Simulation summary

* Pt4CuAl3 in Fmmm, (100) surface, 7.9 Å film: PBEsol N(E) within ~0.2 eV of E_F 0.355 states/eV per atom